{"formula": "CaLa2Se4", "sg": "Cmcm", "xc": "r2SCAN+rVV10", "energy of formation [eV/atom]": -2.2}
{"formula": "TaCoZn2", "sg": "P4mm", "xc": "r2SCAN", "permittivity at 633 nm (ε1)": 2.3, "permittivity at 633 nm (ε2)": 22}
{"formula": "TlTiVCl6", "sg": "C2/c", "xc": "r2SCAN+U+rVV10", "hole mass (at 5° from [101]) [m_e]": 11, "hole mass (at 29° from a) [m_e]": 32}
{"formula": "Zn2MnV3O8", "sg": "C2/m", "xc": "r2SCAN+U shifted to the HSE06 gap", "refractive index at 589 nm (at 10° from a)": 2.27, "refractive index at 589 nm (at 24° from c)": 2.66, "refractive index at 589 nm (along b)": 2.90}